HSE06 on r2SCAN+rVV10 geometries gives vacancy-compensated Ga-doped Pca2₁ ZrO₂, Ga on 6.25% of cation sites and vacancies on 1.56% of O sites ((111) epitaxial film, +2% biaxial strain, alloy modeled by one Zr₃₀Ga₂O₆₃ SQS, polarization reversal of 32 formula units along the lowest path found without constraints) (remark: not checked against measurements; the saddle is unconfirmed; may be too low) a polarization reversal barrier of 59.9 meV per formula unit. HSE06 on r2SCAN+rVV10 geometries gives wurtzite ZnO with Co on 4.17% of the cation sites (stress-free, one quasi-random Zn46Co2O48 cell, uniform polarization reversal through the layered hexagonal structure) (remark: not checked against measurements; a structure has almost no gap, so the k-mesh may be too coarse) a polarization reversal barrier of 132.4 meV per formula unit. r2SCAN gives HfO₂ in the polar orthorhombic Pca2_1 structure with N substituted on 3.12% and F on 3.12% of the anion sites (Hf₃₂O₆₀N₂F₂ cell relaxed to zero stress, P reversal in 32 f.u., lowest-energy path obtained with no constraints imposed) (remark: not checked against measurements) a polarization reversal barrier of 66.2 meV per formula unit. HSE06 on r2SCAN+rVV10 geometries gives wurtzite ZnO with S on 8.33% of the anion sites (stress-free, Zn48O44S4 cell, lowest unconstrained path found for polarization reversal in 48 formula units) (remark: not checked against measurements) a polarization reversal barrier of 55.8 meV per formula unit. LDA predicts that polar orthorhombic (Pca21) HfO2 with Y on 3.12% of the cation sites and V on 3.12% of the cation sites (stress-free, one quasi-random Hf30YVO64 cell, uniform polarization reversal with oxygen crossing the cation planes, through Pbcm) (remark: not checked against measurements) has a polarization reversal barrier of 148.2 meV per formula unit, an energy of the switched state relative to the initial state, with the dopant sites unchanged of -0.9 meV per formula unit and a ferroelectric polarization Ps along c, half of the total reversal 2P_s of 69.9 μC/cm². r2SCAN+rVV10 gives the polar Pca2₁ phase of Hf₀.₅Zr₀.₅O₂ with 12.5 cat.% Ti (biaxially strained (+2%) (001) film, single Hf₁₄Zr₁₄Ti₄O₆₄ SQS, coherent polarization reversal by exchange of the polar and nonpolar spacer layers) (remark: not checked against measurements; the path passes a structure below both polar states) a polarization reversal barrier of 1.4 meV per formula unit. HSE06 on r2SCAN+rVV10 geometries predicts that Al-substituted wurtzite ZnO (cation-site fraction 8.33%) with compensating cation vacancies (cation-site fraction 4.17%) (0 GPa, one Zn₄₂Al₄O₄₈ quasirandom supercell, lowest of the unconstrained ferroelectric switching paths found, 48 formula units) (remark: not checked against measurements) has a polarization reversal barrier of 39.5 meV per formula unit. r2SCAN+rVV10 predicts that polar orthorhombic (Pca21) ZrO2 with Sc on 3.12% of the cation sites and Cl on 1.56% of the anion sites (stress-free, one quasi-random Zr31ScO63Cl cell, lowest unconstrained path found for polarization reversal in 32 formula units) (remark: not checked against measurements; the saddle is unconfirmed) has a polarization reversal barrier of 42.5 meV per formula unit. LDA gives vacancy-compensated Mg-doped Pca2₁ HfO₂, Mg on 6.25% of cation sites and vacancies on 3.12% of O sites (uniform switching through the tetragonal structure, (001) film, ε_biax = -2%, one quasirandom Hf₃₀Mg₂O₆₂ cell) (remark: not checked against measurements; the tetragonal structure is distorted) a polarization reversal barrier of 39.2 meV per formula unit, an energy of the switched state relative to the initial state, with the dopant sites unchanged of 9.0 meV per formula unit and a ferroelectric polarization Ps along c, half of the total reversal 2P_s of 52.2 μC/cm². PBEsol gives Al₀.₇₅Sc₀.₂₅N in the wurtzite structure with 2.08% of its cations and 2.08% of its nitrogen atoms removed to form compensating vacancies (0 GPa, one Al₃₅Sc₁₂N₄₇ quasirandom supercell, lowest of the unconstrained ferroelectric switching paths found, 48 formula units) (remark: not checked against measurements) a polarization reversal barrier of 52.1 meV per formula unit. r2SCAN gives wurtzite Zn0.67Mg0.33O with S on 2.08% of the anion sites (stress-free, one quasi-random Zn32Mg16O47S cell, uniform polarization reversal through the layered hexagonal structure) (remark: not checked against measurements) a polarization reversal barrier of 71.1 meV per formula unit, an energy of the switched state relative to the initial state, with the dopant sites unchanged of 7.5 meV per formula unit and a ferroelectric polarization Ps along c, half of the total reversal 2P_s of 81.0 μC/cm². PBEsol gives wurtzite AlN with Ca on 25% of the cation sites and Sn on 25% of the cation sites (stress-free, one quasi-random Al24Ca12Sn12N48 cell, lowest unconstrained path found for polarization reversal in 48 formula units) (remark: not checked against measurements) a polarization reversal barrier of 59.6 meV per formula unit. r2SCAN gives polar orthorhombic (Pca21) ZrO2 with Sn on 6.25% of the cation sites ((001) film at +2% biaxial strain, one quasi-random Zr30Sn2O64 cell, uniform polarization reversal with the polar and spacer layers swapping roles) (remark: not checked against measurements) a polarization reversal barrier of 7.0 meV per formula unit, an energy of the switched state relative to the initial state, with the dopant sites unchanged of 0.0 meV per formula unit and a ferroelectric polarization Ps along c, half of the total reversal 2P_s of 37.6 μC/cm². PBEsol gives wurtzite AlN doped with Mg on 18.8% of cation sites and charge-compensated by vacancies on 6.25% of the N sites (stress-free, one Al₃₉Mg₉N₄₅ SQS, homogeneous ferroelectric reversal along the path through the layered-hexagonal nonpolar reference) (remark: not checked against measurements) a polarization reversal barrier of 81.9 meV per formula unit and an energy of the switched state relative to the initial state, with the dopant sites unchanged of 10.4 meV per formula unit. LDA gives wz-AlN containing Mg and Zr at overall cation-site fractions of 25% and 25%, with both dopants limited to every other (0001) cation layer (mechanically free, Al₂₄Mg₁₂Zr₁₂N₄₈ cell, homogeneous polarity inversion along the layered hexagonal pathway) (remark: not checked against measurements) a polarization reversal barrier of 36.4 meV per formula unit, an energy of the switched state relative to the initial state, with the dopant sites unchanged of 0.0 meV per formula unit and a ferroelectric polarization Ps along c, half of the total reversal 2P_s of 110.1 μC/cm². HSE06 on r2SCAN+rVV10 geometries predicts that Y- and Ta-codoped o-HfO₂ (Pca2₁), Y at 6.25% and Ta at 6.25% of the cation sublattice ((001) film, +2% biaxial strain, Hf₂₈Y₂Ta₂O₆₄ SQS cell, homogeneous polarization switching via Pbcm with O crossing the cation planes) (remark: not checked against measurements) has a polarization reversal barrier of 203.9 meV per formula unit. r2SCAN+rVV10 predicts that vacancy-compensated Y-doped Pca2₁ HfO₂, Y on 6.25% of cation sites and vacancies on 1.56% of O sites ((001) epitaxial film, +2% biaxial strain, alloy modeled by one Hf₃₀Y₂O₆₃ SQS, polarization reversal of 32 formula units along the lowest path found without constraints) (remark: not checked against measurements; the path passes a structure below both polar states; the saddle is unconfirmed; its saddle is one of uniform reversal) has a polarization reversal barrier of 9.5 meV per formula unit. HSE06 on r2SCAN+rVV10 geometries gives Al₀.₆₇Sc₀.₃₃N (wurtzite, anion-site occupancy: C 4.17%, O 4.17%) (stress-free, one Al₃₂Sc₁₆C₂N₄₄O₂ SQS, homogeneous ferroelectric reversal along the path through the layered-hexagonal nonpolar reference) (remark: not checked against measurements) a polarization reversal barrier of 86.5 meV per formula unit. HSE06 on r2SCAN+rVV10 geometries gives polar orthorhombic (Pca21) Hf0.5Zr0.5O2 with Ge on 3.12% of the cation sites and Ce on 3.12% of the cation sites (stress-free, one quasi-random Hf15Zr15GeCeO64 cell, lowest unconstrained path found for polarization reversal in 32 formula units) (remark: not checked against measurements) a polarization reversal barrier of 24.9 meV per formula unit. LDA predicts that vacancy-compensated Sr-doped Pca2₁ HfO₂, Sr on 3.12% of cation sites and vacancies on 1.56% of O sites (biaxially strained (+2%) (001) film, single Hf₃₁SrO₆₃ SQS, coherent polarization reversal by exchange of the polar and nonpolar spacer layers) (remark: not checked against measurements) has a polarization reversal barrier of 26.7 meV per formula unit, an energy of the switched state relative to the initial state, with the dopant sites unchanged of 15.8 meV per formula unit and a ferroelectric polarization Ps along c, half of the total reversal 2P_s of 46.5 μC/cm². PBEsol gives polar orthorhombic (Pca21) Hf0.5Zr0.5O2 with Sr on 6.25% of the cation sites and Ta on 12.5% of the cation sites (stress-free, one quasi-random Hf13Zr13Ta4Sr2O64 cell, uniform polarization reversal with oxygen crossing the cation planes, through Pbcm) (remark: not checked against measurements) a polarization reversal barrier of 143.2 meV per formula unit, an energy of the switched state relative to the initial state, with the dopant sites unchanged of -0.7 meV per formula unit and a ferroelectric polarization Ps along c, half of the total reversal 2P_s of 72.3 μC/cm². r2SCAN+rVV10 predicts that polar orthorhombic (Pca21) HfO2 with La on 6.25% of the cation sites and V on 6.25% of the cation sites (stress-free, one quasi-random Hf28La2V2O64 cell, uniform polarization reversal with oxygen crossing the cation planes, through Pbcm) (remark: not checked against measurements) has a polarization reversal barrier of 128.4 meV per formula unit, an energy of the switched state relative to the initial state, with the dopant sites unchanged of 14.6 meV per formula unit and a ferroelectric polarization Ps along c, half of the total reversal 2P_s of 78.2 μC/cm². r2SCAN+rVV10 predicts that Li-Ta co-doped wurtzite GaN with 16.7% Li and 16.7% Ta on the cation sites (stress-free, one Ga₃₂Li₈Ta₈N₄₈ SQS, homogeneous ferroelectric reversal along the path through the layered-hexagonal nonpolar reference) (remark: not checked against measurements) has a polarization reversal barrier of 173.0 meV per formula unit, an energy of the switched state relative to the initial state, with the dopant sites unchanged of -6.7 meV per formula unit and a ferroelectric polarization Ps along c, half of the total reversal 2P_s of 116.3 μC/cm². HSE06 on r2SCAN+rVV10 geometries gives wz-ZnS with a cation-site Mg concentration of 25% (stress-free, one Zn₃₆Mg₁₂S₄₈ SQS, homogeneous ferroelectric reversal along the path through the layered-hexagonal nonpolar reference) (remark: not checked against measurements) a polarization reversal barrier of 272.2 meV per formula unit. HSE06 on r2SCAN+rVV10 geometries gives Si- and Ce-codoped o-ZrO₂ (Pca2₁), Si at 3.12% and Ce at 3.12% of the cation sublattice (0 GPa, one Zr₃₀SiCeO₆₄ quasirandom supercell, lowest of the unconstrained ferroelectric switching paths found, 32 formula units) (remark: not checked against measurements; the path passes a structure below both polar states; its saddle is one of uniform reversal) a polarization reversal barrier of 0.4 meV per formula unit. HSE06 on r2SCAN+rVV10 geometries gives In-Y co-doped wurtzite AlN with 4.17% In and 4.17% Y on the cation sites (0 GPa, one Al₄₄In₂Y₂N₄₈ quasirandom supercell, lowest of the unconstrained ferroelectric switching paths found, 48 formula units) (remark: not checked against measurements) a polarization reversal barrier of 78.6 meV per formula unit. r2SCAN predicts that wurtzite GaN with Mg on 4.17% of the cation sites and Ge on 4.17% of the cation sites (stress-free, one quasi-random Ga44Mg2Ge2N48 cell, uniform polarization reversal through the layered hexagonal structure) (remark: not checked against measurements) has a polarization reversal barrier of 475.3 meV per formula unit, an energy of the switched state relative to the initial state, with the dopant sites unchanged of 0.5 meV per formula unit and a ferroelectric polarization Ps along c, half of the total reversal 2P_s of 133.1 μC/cm². LDA predicts that polar orthorhombic (Pca21) ZrO2 with La on 6.25% of the cation sites and Ta on 6.25% of the cation sites ((001) film at 0% biaxial strain, one quasi-random Zr28La2Ta2O64 cell, uniform polarization reversal with the polar and spacer layers swapping roles) (remark: not checked against measurements) has a polarization reversal barrier of 23.9 meV per formula unit, an energy of the switched state relative to the initial state, with the dopant sites unchanged of -3.4 meV per formula unit and a ferroelectric polarization Ps along c, half of the total reversal 2P_s of 53.9 μC/cm². r2SCAN gives HfO₂ in the polar orthorhombic Pca2_1 structure with La replacing 6.25% of the cations and O vacancies on 1.56% (compensating) and 1.56% (uncompensated) of the O sites (zero stress, one Hf₃₀La₂O₆₂ SQS supercell, coherent switching path through the t-phase) (remark: not checked against measurements; the tetragonal structure is distorted) a polarization reversal barrier of 74.0 meV per formula unit, an energy of the switched state relative to the initial state, with the dopant sites unchanged of 53.6 meV per formula unit and a ferroelectric polarization Ps along c, half of the total reversal 2P_s of 42.1 μC/cm². r2SCAN+rVV10 gives vacancy-compensated Sr-doped Pca2₁ Hf₀.₅Zr₀.₅O₂, Sr on 3.12% of cation sites and vacancies on 1.56% of O sites (biaxially strained (-3%) (001) film, single Zr₁₆Hf₁₅SrO₆₃ SQS, coherent polarization reversal by exchange of the polar and nonpolar spacer layers) (remark: not checked against measurements) a polarization reversal barrier of 70.4 meV per formula unit, an energy of the switched state relative to the initial state, with the dopant sites unchanged of 31.5 meV per formula unit and a ferroelectric polarization Ps along c, half of the total reversal 2P_s of 58.3 μC/cm². LDA gives Na-In co-doped wurtzite ZnO with 25% Na and 25% In on the cation sites (0 GPa, one Zn₂₄Na₁₂In₁₂O₄₈ quasirandom supercell, lowest of the unconstrained ferroelectric switching paths found, 48 formula units) (remark: not checked against measurements) a polarization reversal barrier of 9.1 meV per formula unit. HSE06 on r2SCAN+rVV10 geometries predicts that Ca-Hf co-doped wurtzite AlN with 8.33% Ca and 8.33% Hf on the cation sites (Al₄₀Ca₄Hf₄N₄₈ SQS (one configuration), (0001) film strained biaxially by +3%, homogeneous +P to -P or reverse switching through the layered hexagonal structure) (remark: not checked against measurements) has a polarization reversal barrier of 181.1 meV per formula unit.